Calculated properties

[DFT-HSE06] C4H3NO4S4 (P2_1/c, #14): calculated band gap = 2.0 eV
[r²SCAN+rVV10] Cs2GeSe4 (C2/m, #12): field gradient Vzz (Ge) = -8.40 ×10²¹ V/m², field gradient's asymmetry (Ge) = 0.31, quadrupole coupling size (Ge) = 39.8 MHz, highest NQR line (Ge) = 6.58 MHz
[DFT-HSE06] Ag2CoF4 (Pbca): calculated band gap = 2.2 eV
[r²SCAN+rVV10] Li2ThSnSe4 (P2/m, #10): electron effective mass = 0.82 m_e
[DFT-r2SCAN] Y3IrAgAuIn3 (P-6, #174): nearest neighbours (Ag–In) = 2.82 Å, nearest neighbours (Au–In) = 2.90 Å, nearest neighbours (Ir–In) = 2.90 Å, nearest neighbours (Y–Ir) = 2.93 Å
[DFT-r2SCAN] BaRhIrP2 (I-4m2, #119) (remark: metallic, and in good metals electrons carry most of the heat): electronic thermal conductivity by Wiedemann Franz at 300 K = 21 W/(m K), bulk over shear modulus = 1.86, longitudinal sound speed = 4.65 km/s, transverse sound speed = 2.60 km/s, mean sound speed = 2.90 km/s, Debye temperature = 318 K, minimum lattice thermal conductivity = 0.75 W/(m K)
[DFT-r2SCAN] L12 TiPd3 (Pm-3m): unscreened plasma energy of free electrons = 2.67 eV, lowest plasmon = 9.15 eV, sunlight absorbed by an opaque piece = 37 %, daylight through a 10 nm film = 10 %, mean interband ε2 from 800 to 2500 nm = 29
[DFT-r2SCAN] NaAuS (Ccce): calculated band gap = 2.5 eV
[DFT-r2SCAN] MgZn4Ga2 (P-1, #2): mean Bader basin volume (Mg) = 6.8 Å³, mean Bader basin volume (Zn) = 15.7 Å³, mean Bader basin volume (Ga) = 22.8 Å³
[DFT-r2SCAN] CrPdPt2 (P4/mmm, #123): largest spin moment within a sphere = 2.80 μB
[DFT-r2SCAN] La2In3Sn3 (Pmmm, #47): nearest neighbours (La–Sn) = 3.34 Å, nearest neighbours (In–Sn) = 3.35 Å, nearest neighbours (In–In) = 3.36 Å
[DFT-HSE06] Rb2WBr4F2 (C2/m, #12): calculated least direct gap = 1.77 eV
[DFT-r2SCAN] Sr6Cu2N (P21/c): formation energy = -0.2 eV/atom
[DFT-r2SCAN] PdZr2S4 (Fd-3m, #227): plasma frequency = 0.95 eV, rms Fermi velocity = 2.40 ×10⁵ m/s, resistivity times mean free path = 140 ×10⁻¹⁶ Ω m²
[r²SCAN+rVV10] C18H14N4 (P-1, #2): elastic constant (C11) = 25.5 GPa, elastic constant (C12) = 14.5 GPa, elastic constant (C13) = 16.6 GPa, elastic constant (C22) = 18.6 GPa, elastic constant (C23) = 12.5 GPa, elastic constant (C33) = 26.7 GPa
[r²SCAN+U+rVV10] cubic perovskite TlMnCl3 (Pm-3m): distance to the next valence band of its spin = 0.00 eV